| formula | space group | case | functional | remark | result |
|---|---|---|---|---|---|
| TaH2Cp2 adsorbed on Si-terminated TaSi2(10-12) | - | - | rev-vdW-DF2 | - | shortest bond from adsorbate Ta to surface Si 2.69 Å; shortest bond from adsorbate Ta to surface Ta 3.61 Å; shortest bond from adsorbate H to surface Ta 2.13 Å; longest Ta-C bond length within the adsorbate 2.42 Å; longest C-C bond length within the adsorbate 1.43 Å; longest Ta-H bond length within the adsorbate 1.87 Å |
| the reaction Pt(MeCp)(CH3)3* → Pt(cyclo[C(CH2)CHCHCHCH])(CH3)3* + H* on Si-terminated PtSi(011) (axes b < a < c) | - | - | harmonic transition-state theory on RPBE//rev-vdW-DF2 | - | log10 of the forward rate constant in s⁻¹ (200 °C) 5.3; log10 of the forward rate constant in s⁻¹ (300 °C) 6.6; log10 of the forward rate constant in s⁻¹ (400 °C) 7.5; log10 of the reaction probability per collision from the gas (300 °C) -12.7 |
| clean NiAl(211) surface (CsCl-type structure) | - | primitive surface cell | r²SCAN + Boltzmann transport | this method missed its lab check on pure metals | diffuseness 1 - p of electron scattering (share of drift momentum lost, 0 if specular) 0.816; added resistivity times thickness per surface of a thick film (averaged over current directions) 11.73 μΩ cm nm; added resistivity times thickness per surface of a thick film (current along [01-1]) 9.33 μΩ cm nm; added resistivity times thickness per surface of a thick film (current along [1-1-1]) 14.12 μΩ cm nm; diffuseness 1 - p of electron scattering (share of drift momentum lost, 0 if specular) (before relaxation) 0.822; added resistivity times thickness per surface of a thick film (if it were fully diffuse) 14.39 μΩ cm nm |
| low-density a-InGaZnO4 (ρ = 5.24 g/cm³) | - | O vacancy holding two H (charge +1; as one H on metal and a hydroxyl; the missing O was bonded to 1 In, 1 Ga and 1 Zn; nearest metals Ga at 1.7 Å, Zn at 2.0 Å, Zn at 2.9 Å, In at 3.0 Å and In at 3.6 Å) | HSE | not checked against measurements; a learned potential made the glass | energy relative to the mean of the two neighbouring charge states (positive if this form is never stable) -0.45 eV |
| hydroxylated monoclinic ZrO2(-111), with 4.5 bridging OH per nm² | - | bis(ethylcyclopentadienyl)ruthenium adsorbed on a full inhibitor layer of aniline (bound by aniline + OH* → C6H6N* + H2O; 2.3 per nm²), less one molecule per cell,, 1.33 nm² cell, gas at 10 Pa | transition-state theory on ωB97M-V//r²SCAN+rVV10 | not checked against measurements; with estimated vibrations | log10 of the equilibrium fractional coverage by the intact molecule, ignoring reactions (250 °C) -2.0 |
| perovskite SrTiO3 | - | (111) film at +0.5% biaxial strain, space group Cc, pseudocubic axes a ≤ b ≤ c | LDA | not checked against measurements; functionals disagree on how polar it is; omits the quantum motion that keeps real SrTiO3 non-polar | mean polar displacement of Ti along a 0.016 Å; mean polar displacement of Ti along b 0.017 Å; mean polar displacement of Ti along c 0.017 Å |
| amorphous Si3N4 with 4.3 NH2 and 4.3 NH per nm² | - | reaction nPrCOOH → C4H7O2* + H* (by O-H scission, opening one of the surface's Si-N bonds; nPrCOOH = butanoic acid), 1.16 nm² cell | optB88-vdW//r²SCAN+rVV10 | not checked against measurements; its edge-sharing tetrahedra may be unusually reactive; one patch of a glass that a learned potential made; the slab has a lower form | reaction energy (from the separated reactants to the adsorbed products) -1.25 eV |
| a free-standing (11-20) film of 6 cation layers cut from α (corundum, R-3c) Al2O3 | - | indexed on a 4.8 × 4.8 × 13.0 Å cell, with 1 × (O added as a peroxide) on each face per 36 Å² cell | r²SCAN+rVV10 | not checked against measurements | mean cation Bader charge in cation layer 1 (counted from the surface, mean of both faces) 2.50 e; mean cation Bader charge in cation layer 2 (counted from the surface, mean of both faces) 2.52 e; mean cation Bader charge in cation layer 3 (counted from the surface, mean of both faces) 2.52 e |
| thermal ALD of Mo on Mo(110) from Mo(C6H6)2, then NH3 | - | doses: 10 Pa for 2 s then 100 Pa for 10 s, with 5 s purges | a mean-field microkinetic model on rev-vdW-DF2 (worse than guessing on published processes) | this model missed its lab check; the model has no sink for the precursor's carbon, so any that stays limits growth; no growth of Mo, with solid MoN favoured; that may be false, as this functional puts deposition too far uphill; the lack of growth may be false, as a ligand can't leave in the model | net Mo growth per cycle (100 °C) 0.00 atoms/nm² |
| Ir(acac)(CO)2 adsorbed on Ir(111) precovered with 1.2 acac per nm² | - | 1.61 nm² cell, acac: acetylacetonate | rev-vdW-DF2 | - | shortest bond from adsorbate Ir to surface Ir 2.58 Å; shortest bond from adsorbate C to surface Ir 1.95 Å; longest C-C bond length within the adsorbate 1.50 Å; Ir-O bond length within the adsorbate 2.05 Å; longest C-O bond length within the adsorbate 1.29 Å; Ir-C bond length within the adsorbate 2.06 Å |
| gas-phase reaction GeH3(SiMe3) → GeH3 + SiMe3 | - | - | a collision-limit estimate on ωB97M(2)//PBE0-D3(BJ) | not checked against measurements | log10 of an upper bound on the high-pressure rate constant in s⁻¹ (200 °C) -16.9; log10 of an upper bound on the high-pressure rate constant in s⁻¹ (300 °C) -10.7; log10 of an upper bound on the high-pressure rate constant in s⁻¹ (400 °C) -6.5 |
| CH3 adsorbate on the Si/Ti-terminated Ti5Si3(0001) facet | - | - | detailed balance with unit sticking on r²SCAN+rVV10//rev-vdW-DF2 | the same calculation in rev-vdW-DF2 missed its lab check on binding energies; run without spin, with rev-vdW-DF2's change with spin added; the program warned about an electronic state | log10 of the desorption rate constant in s⁻¹ (200 °C) -15.5; log10 of the desorption rate constant in s⁻¹ (300 °C) -9.9; log10 of the desorption rate constant in s⁻¹ (400 °C) -5.9 |
| monoclinic hafnia | P2_1/c | Re substitutional on Hf, net spin 3 μB at charge -2 and 2 μB at charge -3, in a metastable form at charge -3 | r²SCAN | one charge is never the lowest (negative U); the spin is unsure; one charge would lose its carrier to a band; this method missed its lab check | transition level above valence band (-2/-3) 4.65 eV; transition level below conduction band (-2/-3) -0.07 eV |
| aluminum nitride | P6_3mc | wurtzite structure, in tension along [10-11], other stresses relaxed | r²SCAN | - | shortest Al-N distance (among the unstrained crystal's neighbours, at the highest stress) 1.85 Å; longest Al-N distance (among the unstrained crystal's neighbours, at the highest stress) 2.23 Å |
| interstitial O in amorphous In-Ga-Zn oxide (In:Ga:Zn = 1:3:6) | - | at a site where it rests at charge 0 as a peroxide ion, with O bonded to Zn at 1.96 Å, Zn at 1.98 Å, and O bonded to Zn at 2.01 Å, Zn at 2.07 Å, Fermi level at the conduction band minimum, against ½O2 | HSE | a learned potential made the glass; not checked against measurements, and a related check on crystals missed; one site in one model; includes a lasting rearrangement of the glass | formation energy (charge 0) 0.81 eV |
| aqueous-phase reaction between CH3C(O)OOH and GeH2(SiH3)2 forming CH3COOH and GeH(OH)(SiH3)2 | - | undissociated molecules at 1 mol/L in pure water, no explicit solvent | DLPNO-CCSD(T)/CBS//B3LYP-D4 plus ωB97M-V/SMD solvation | checked against only a few measurements | Gibbs energy of reaction at 25 °C -355.4 kJ/mol |
| Gd:ZrO2 in the antipolar Pbca phase, 6.25 cation% Gd, with compensating V_O on 1.56% of O sites | - | clamped to the polar phase's (111) plane at 0% biaxial strain, in its own lowest orientation, one quasi-random Zr30Gd2O63 cell | r²SCAN | not checked against measurements; 4f levels left out | calculated band gap (counting any defect levels) 3.9 eV |
| HZO | Pc | W substitutional on Hf adjacent to a Hf-site vacancy, polar orthorhombic phase, Hf and Zr in alternate (001) planes, charge -2 | r²SCAN | - | Bader charge of O (one atom 3.7 Å from the defect's centre) -1.25 e; Bader charge of O (one atom 3.9 Å from the defect's centre, the lower in value of 2 sorts there) -1.32 e; Bader charge of O (one atom 3.9 Å from the defect's centre, the higher in value of 2 sorts there) -1.25 e; Bader charge of O (one atom 4.0 Å from the defect's centre) -1.31 e; Bader charge of O (one atom 4.2 Å from the defect's centre) -1.26 e; Bader charge of Zr (one atom 4.7 Å from the defect's centre) 2.67 e |
| a shorted capacitor of polar (Pca21) Hf0.5Zr0.5O2 (111) between Ru(0001) electrodes | - | 6 cation planes thick, ordered alloy, hcp Ru strained to fit the film, abrupt single-domain model, polarization counted from cubic fluorite, with 1/2 O added and 1/2 H added for each outermost cation at its top interface, at the top electrode | RPBE on r²SCAN+rVV10 geometries | the same calculation in r2SCAN+rVV10 missed its lab check; includes any change in the interface's bonding | change in the electron barrier on polarization switching (pointing away from the electrode minus toward it) -0.28 eV |
| gas-phase reaction SiMe3(NMe2) + NH3 → SiMe2(NH2)(NMe2) + CH4 | - | - | PBE0-D3(BJ) | - | magnitude of the transition state's imaginary frequency 805 cm-1; N-H distance in the transition state (breaking bond) 1.121 Å; Si-C distance in the transition state (breaking bond) 2.469 Å; C-H distance in the transition state (forming bond) 1.618 Å; Si-N distance in the transition state (forming bond) 1.919 Å |
| hydroxylated β-Ga2O3(010) with 5.8 terminal and 5.8 bridging OH/nm² | - | reaction O-H* + ZrCl4 → O-ZrCl3* + HCl (first ligand exchange), 1.37 nm² cell | r²SCAN+rVV10 | this method missed its lab check on barriers; other bonds change too | activation barrier (from the adsorbed state) 0.86 eV; transition-state energy (relative to the separated reactants) -1.59 eV; reverse barrier (from the adsorbed products) 0.35 eV; overall barrier (largest rise from any state to a later one, desorption included) 0.98 eV |
| gaseous InH2(OEt) | - | name: ethoxodihydridoindium | r²SCAN-D4//ωB97X-D3(BJ) | not checked against measurements | vertical ionization energy 9.28 eV; adiabatic ionization energy 8.43 eV; vertical electron affinity 0.27 eV; adiabatic electron affinity 0.83 eV; anion vertical detachment energy 1.60 eV |
| the reaction CH3N(CH2)CH2C(CH2)O* + O* → CH2N(CH2)CH2C(CH2)O* + OH* on Cu(111) | - | - | harmonic transition-state theory on rev-vdW-DF2 | this method missed its lab check on barriers | log10 of the forward rate constant in s⁻¹ (200 °C, per site at unit coverages) 8.2; log10 of the forward rate constant in s⁻¹ (300 °C, per site at unit coverages) 9.2; log10 of the forward rate constant in s⁻¹ (400 °C, per site at unit coverages) 10.0; log10 of the backward rate constant in s⁻¹ (300 °C, per site at unit coverages) 8.9 |
| SiCl3I adsorbed on Si/Ti-terminated C54-TiSi2(131) (axes a < b < c) | - | - | rev-vdW-DF2 | an adsorbate has partly split; some starts fell apart, so it may be short-lived | shortest bond from adsorbate Si to surface Ti 2.67 Å; shortest bond from adsorbate Cl to surface Ti 2.46 Å; shortest bond from adsorbate I to surface Ti 2.66 Å; longest Cl-Si bond length within the adsorbate 2.41 Å; Si-I bond length within the adsorbate 3.08 Å |